## SnSeS (space group #156)
r2SCAN+rVV10 results
max. principal κ<sub>L</sub> (300 K, BTE, r2SCAN): 11.94 W/(m K)

## Ca<sub>2</sub>NdTaO<sub>6</sub> (space group #7)
r²SCAN results
max. principal κ<sub>L</sub> (300 K, BTE, r2SCAN): 1.88 W/(m K)

## In<sub>3</sub>GaP<sub>4</sub> (space group #215)
r2SCAN+rVV10 results
max. principal κ<sub>L</sub> (300 K, BTE, r2SCAN): 47.47 W/(m K)

## NaSnN (space group #186)
r2SCAN+rVV10 results
max. principal κ<sub>L</sub> (300 K, BTE, r2SCAN): 21.30 W/(m K)